DFT results

[r²SCAN+rVV10] methylated amorphous SiO2 (a model of SiOCH), with 2.8 Si-CH3 and 1.4 OH per nm², carrying the product of Ru(chd)(CO)3 → Ru(chd)(CO)2* + CO, H2 adsorbed, 1.45 nm² cell (remark: one patch of a glass that a learned potential made; the slab may have a lower form): closest H···H contact between the adsorbed molecule and the surface = 2.54 Å, net Bader charge on the adsorbed molecule = 0.00 e
[r²SCAN+rVV10] clean (111) facet of Pt, H2 adsorbed on a full inhibitor layer of (dimethylamino)trimethylsilane (bound by SiMe3(NMe2) → SiC5H14N* + ½ H2; 1.8 per nm²), 1.67 nm² supercell: closest H···H contact between the adsorbed molecule and the surface = 2.23 Å, net Bader charge on the adsorbed molecule = -0.01 e
[r²SCAN+rVV10] amorphous Si3N4 with 4.3 NH2 and 4.3 NH per nm², bis(ethylcyclopentadienyl)ruthenium adsorbed on a full inhibitor layer of CF3COOH (bound by CF3COOH + NH2* → C2O2F3* + NH3; 3.4 per nm²), less one molecule per cell,, 1.16 nm² cell (remark: one patch of a glass that a learned potential made; the slab has a lower form): closest H···H contact between the adsorbed molecule and the surface = 2.16 Å, height of the precursor Ru atom above the topmost heavy atom of the undisturbed layer = -0.2 Å, net Bader charge on the adsorbed molecule = 0.06 e
[r²SCAN+rVV10] AlN(0001) fully covered by NH2 and NH3 in a 3:1 ratio, one per top Al site, bis(cyclopentadienyl)ruthenium adsorbed, 1.00 nm² supercell (remark: the polar slab has an unscreened field): closest H···H contact between the adsorbed molecule and the surface = 2.21 Å, net Bader charge on the adsorbed molecule = -0.02 e
[r²SCAN+rVV10] amorphous HfO2 surface bearing 6.7 OH groups per nm², tetrakis(dimethylamido)hafnium adsorbed on a full inhibitor layer of trimethoxy(phenyl)silane (bound by SiPh(OMe)3 + H* → SiC8H11O2* + CH4O; 2.5 per nm²), less one molecule per cell,, 1.19 nm² supercell (remark: one patch of a glass that a learned potential made; the reference layer relaxed to a lower form): closest H···H contact between the adsorbed molecule and the surface = 2.05 Å, height of the precursor Hf atom above the topmost heavy atom of the undisturbed layer = 0.2 Å, net Bader charge on the adsorbed molecule = 0.01 e
[r²SCAN+rVV10] clean (110) facet of W, H2 adsorbed on a full inhibitor layer of bis(dimethylamino)dimethylsilane (bound by SiMe2(NMe2)2 → SiC4H12N* + C2H6N*; 1.3 per nm²), 1.48 nm² supercell: closest H···H contact between the adsorbed molecule and the surface = 2.65 Å, net Bader charge on the adsorbed molecule = 0.00 e
[r²SCAN+rVV10] bare TiN(100), H2 adsorbed on a full inhibitor layer of hexamethyldisilazane (bound by SiMe3(NHSiMe3) → Si2C6H18N* + ½ H2; 1.7 per nm²), 1.78 nm² cell: closest H···H contact between the adsorbed molecule and the surface = 2.62 Å, net Bader charge on the adsorbed molecule = 0.00 e